Computed values

| Crystal | Space group | Case | Theory | Cubic forces at classical thermal displacements percent of harmonic | Four phonon percent of heat carrying phonons scattering | Tunnelling percent of conductivity |
|---|---|---|---|---|---|---|
| YIn(AsO4)2 | I-4m2 | T = 600 K | DFT (r2SCAN) | 20 | 14 | 21 |
| TaBO4 | I41/amd | at 300 K | DFT (r2SCAN) | 10 | 3 | 1 |
| CuIn2AsTe2 | I-4m2 | T = 300 K | r2SCAN+rVV10 | 21 | 18 | 1 |
| Zn3ScGaO6 | R3m | T = 300 K | DFT (r2SCAN) | 19 | 7 | 1 |
| GeS2 | Ibam | at 600 K | r2SCAN+rVV10 | 22 | 31 | 5 |
| Gd3MnAlS7 | P63 | T = 600 K | DFT (r2SCAN) | 25 | 10 | 28 |
| NiAs-type PtSn | P63/mmc | T = 300 K | DFT (r2SCAN) | 21 | 9 | 2 |
| Fr2Ti2O5 | C2/m | T = 600 K | r2SCAN+U | 22 | 23 | 23 |
| YMoN3 | C2/c | at 600 K | DFT (r2SCAN) | 18 | 10 | 18 |
| wurtzite BeS | - | T = 300 K | DFT (r2SCAN) | 15 | 4 | 0.00 |
| CaGeSeO6 | P312 | T = 300 K | DFT (r2SCAN) | 11 | 3 | 1 |
| Sr2LuRuO6 | P21/c | at 300 K | DFT (r2SCAN) | 15 | 9 | 12 |